Crystal & Space group & Functional & Result \\
\hline
tetragonal AuPt4La2Ge3 & P-4m2, tetragonal & r²SCAN & absolute value of the nuclear quadrupole coupling constant of gold 149 MHz; highest ν_NQR(Au) 74.7 MHz \\
tetragonal AuMo2Ta3 & P4/mmm, tetragonal & r²SCAN & absolute value of the nuclear quadrupole coupling constant of gold 206 MHz; highest ν_NQR(Au) 103 MHz \\
CsOsF6 & R-3m & r²SCAN & absolute value of the nuclear quadrupole coupling constant of osmium 42.3 MHz; highest ν_NQR(Os) 21.1 MHz \\
orthorhombic Al2AuLa & Cmcm, orthorhombic & r²SCAN & absolute value of the nuclear quadrupole coupling constant of gold 92.3 MHz; highest ν_NQR(Au) 52.6 MHz \\
Ta2Nb5Au & I4/mmm & r²SCAN & absolute value of the nuclear quadrupole coupling constant of gold 5.69 MHz; highest ν_NQR(Au) 2.85 MHz \\
rhombohedral IrCo7MnZr3 & R3m, rhombohedral & r²SCAN & absolute value of the nuclear quadrupole coupling constant of iridium 283 MHz; highest ν_NQR(Ir) 142 MHz \\
triclinic HgC3NH4Cl2 & P-1, triclinic & r2SCAN+rVV10 & absolute value of the nuclear quadrupole coupling constant of mercury 396 MHz; highest ν_NQR(Hg) 204 MHz \\
orthorhombic Ga2IrSr & Pmmn, orthorhombic & r²SCAN & absolute value of the nuclear quadrupole coupling constant of iridium 133 MHz; highest ν_NQR(Ir) 67.4 MHz \\
tetragonal AuNa2 & I4/mcm, tetragonal & r²SCAN & absolute value of the nuclear quadrupole coupling constant of gold 405 MHz; highest ν_NQR(Au) 203 MHz \\
Ir2TaIn & P4/mmm & r²SCAN & absolute value of the nuclear quadrupole coupling constant of tantalum 185 MHz; highest ν_NQR(Ta) 39.7 MHz \\
monoclinic IrNi3V & Cm, monoclinic & r²SCAN & absolute value of the nuclear quadrupole coupling constant of iridium 205 MHz; highest ν_NQR(Ir) 103 MHz \\
tetragonal Au2ThSi2 & I4/mmm, tetragonal & r²SCAN & absolute value of the nuclear quadrupole coupling constant of gold 192 MHz; highest ν_NQR(Au) 96.0 MHz; principal EFG component V_zz at the Si site 1.55 ×10²¹ V/m² \\
LaAu2Sn & P63/mmc & r²SCAN & absolute value of the nuclear quadrupole coupling constant of gold 10.0 MHz; highest ν_NQR(Au) 5.01 MHz \\
HgOsO4 & C2/c & r2SCAN+rVV10 & absolute value of the nuclear quadrupole coupling constant of osmium 115 MHz; highest ν_NQR(Os) 62.9 MHz \\
tetragonal Ir4TaMg3 & P4/mmm, tetragonal & r²SCAN & absolute value of the nuclear quadrupole coupling constant of iridium 59.7 MHz; highest ν_NQR(Ir) 30.8 MHz \\
monoclinic GaAu2Ba8 & Cm, monoclinic & r²SCAN & absolute value of the nuclear quadrupole coupling constant of gallium 11.0 MHz; highest ν_NQR(Ga) 5.69 MHz \\
trigonal Au3CsSe2 & P-3m1, trigonal & r2SCAN+rVV10 & absolute value of the nuclear quadrupole coupling constant of gold 546 MHz; highest ν_NQR(Au) 274 MHz \\
stannite-type HgCu2GeTe4 & - & r2SCAN+rVV10 & absolute value of the nuclear quadrupole coupling constant of mercury 33.2 MHz; highest ν_NQR(Hg) 16.6 MHz; principal EFG component V_zz at the Ge site -0.46 ×10²¹ V/m²; absolute value of the nuclear quadrupole coupling constant of germanium 2.17 MHz; highest ν_NQR(Ge) 0.362 MHz \\
rhombohedral AlCu2Ba2 & R-3m, rhombohedral & r2SCAN+rVV10 & absolute value of the nuclear quadrupole coupling constant of copper 35.6 MHz; highest ν_NQR(Cu) 17.8 MHz; principal EFG component V_zz at the Al site 3.13 ×10²¹ V/m²; asymmetry parameter η of the Al EFG tensor 0.00; absolute value of the nuclear quadrupole coupling constant of aluminum 11.1 MHz; highest ν_NQR(Al) 3.33 MHz \\
tetragonal Ir4CaP3 & P4/mmm, tetragonal & r²SCAN & absolute value of the nuclear quadrupole coupling constant of iridium 92.1 MHz; highest ν_NQR(Ir) 51.2 MHz \\
orthorhombic Ir2Ru & Immm, orthorhombic & r²SCAN & absolute value of the nuclear quadrupole coupling constant of iridium 14.3 MHz; highest ν_NQR(Ir) 7.26 MHz \\
tetragonal AuIrSc2C & P4/mmm, tetragonal & r²SCAN & absolute value of the nuclear quadrupole coupling constant of iridium 1254 MHz; highest ν_NQR(Ir) 627 MHz; principal EFG component V_zz at the Au site -4.75 ×10²¹ V/m²; asymmetry parameter η of the Au EFG tensor 0.00; absolute value of the nuclear quadrupole coupling constant of gold 62.8 MHz; highest ν_NQR(Au) 31.4 MHz \\
cubic Bi4Au3La3 & I-43d, cubic & r2SCAN+rVV10 & absolute value of the nuclear quadrupole coupling constant of gold 37.9 MHz; highest ν_NQR(Au) 19.0 MHz \\
SrHgSnS4 & Ama2 & r2SCAN+rVV10 & absolute value of the nuclear quadrupole coupling constant of mercury 271 MHz; highest ν_NQR(Hg) 147 MHz \\